We ran transition-state theory on HSE06-D3(BJ)//r²SCAN+rVV10 on bis(ethylcyclopentadienyl)ruthenium adsorbed on a full inhibitor layer of 1,3-dimethylimidazol-2-ylidene (bound by IMe + H* → C5H9N2*; 0.7 per nm²) on model SiOCH: methylated a-SiO$_2$, 2.8 Si-CH$_3$ nm⁻², 1.4 OH nm⁻² (simulation cell cross-section 1.45 nm²) (remark: not checked against measurements; one patch of a glass that a learned potential made; the slab may have a lower form; with estimated vibrations) and found that its Arrhenius activation energy of molecular desorption (250 °C) is 0.87 eV, its log10 of the rate constant of molecular desorption in s⁻¹ (150 °C) is 7.8, its log10 of the rate constant of molecular desorption in s⁻¹ (250 °C) is 9.8 and its log10 of the rate constant of molecular desorption in s⁻¹ (350 °C) is 11.2.